monoclinic GeS₃Sn (space group P2₁/c), Al_Ge defect | r2SCAN+rVV10 with HSE06 band edges (remark: further charges may be stable) | N_unpaired (q = 0): 1 | N_unpaired (q = -1): 0.00
monoclinic Al₂Te₅ (space group C2/m), Va_Te defect, site multiplicity 4, Wyckoff letter i, coordinates 0.41, 0, 0.12 | r2SCAN+rVV10 with HSE06 band edges (remark: further charges may be stable) | N_unpaired (q = 0): 0.00 | N_unpaired (q = -1): 1 | N_unpaired (q = -2): 0.00
tetragonal F₄La₂S₂Sr (space group I4/mmm), Zr_La defect | r2SCAN with HSE06 band edges (remark: further charges may be stable) | N_unpaired (q = +1): 0.00 | N_unpaired (q = 0): 1
triclinic FO₁₇Pr₅Se₃Si₂ (space group P1̄), P_Si defect, site multiplicity 2, Wyckoff letter i, coordinates 0.12, 0.72, 0.38 | r2SCAN with HSE06 band edges | N_unpaired (q = +1): 0.00 | N_unpaired (q = 0): 1 | N_unpaired (q = -1): 0.00
monoclinic GaLa₂N₃ (space group C2/c), Zr_La defect, on the 8f position with (x, y, z) = (0.24, 0.21, 0.85) | r2SCAN with HSE06 band edges (remark: further charges may be stable) | N_unpaired (q = +1): 0.00 | N_unpaired (q = 0): 1
alpha-aluminium fluoride, Wᵢ defect | r2SCAN with HSE06 band edges | N_unpaired (q = -2): 0.00 | N_unpaired (q = -3): 1
stannite-type copper magnesium tin sulfide, N_S defect | r2SCAN with HSE06 band edges | N_unpaired (q = 0): 1 | N_unpaired (q = -1): 0.00
monoclinic B₃Ca₅FO₉ (space group Cm), Va_O defect, Wyckoff site 4b, x = 0.43, y = 0.23, z = 0.24 | r2SCAN with HSE06 band edges (remark: further charges may be stable) | N_unpaired (q = +2): 0.00 | N_unpaired (q = +1): 1 | N_unpaired (q = 0): 0.00
w-boron nitride, Cuᵢ defect | r2SCAN with HSE06 band edges | N_unpaired (q = +1): 0.00 | N_unpaired (q = 0): 1 | N_unpaired (q = -1): 0.00 | N_unpaired (q = -2): 1 | N_unpaired (q = -3): 0.00
rhombohedral AuFO (space group R3̄), Cl_F defect | r2SCAN with HSE06 band edges | N_unpaired (q = +1): 1 | N_unpaired (q = 0): 0.00
Pb3ZrTi2O9 (space group Pmm2), N on O's site, site 1c at 0.5 0 0.65 | r2SCAN with HSE06 band edges | N_unpaired (q = +3): 0.00 | N_unpaired (q = +2): 1 | N_unpaired (q = +1): 0.00 | N_unpaired (q = -1): 0.00
Li2ZnSnSe4 (space group Pc), Cr on Sn's site | r2SCAN with HSE06 band edges | N_unpaired (q = +1): 1 | N_unpaired (q = 0): 2 | N_unpaired (q = -1): 3
triclinic CaHfO₇Ti₂ (space group P1̄), Va_Ti defect, site multiplicity 2, Wyckoff letter i, coordinates 0.08, 0.48, 0.25 | r2SCAN with HSE06 band edges | N_unpaired (q = -4): 0.00
hexagonal CuS₇SiY₃ (space group P6₃), Cu_Y defect | r2SCAN with HSE06 band edges (remark: further charges may be stable) | N_unpaired (q = 0): 0.00 | N_unpaired (q = -1): 1 | N_unpaired (q = -2): 0.00
BaLa2In2O7 (space group P42/mnm), N on O's site, site 8h at 0 0.5 0.11 | r2SCAN with HSE06 band edges (remark: further charges may be stable) | N_unpaired (q = +3): 0.00 | N_unpaired (q = +2): 1 | N_unpaired (q = +1): 0.00 | N_unpaired (q = 0): 1 | N_unpaired (q = -1): 0.00
Y3InO6 (space group R-3), Mg on In's site, site 3a at 0 0 0 | r2SCAN with HSE06 band edges | N_unpaired (q = +1): 0.00 | N_unpaired (q = 0): 1 | N_unpaired (q = -1): 0.00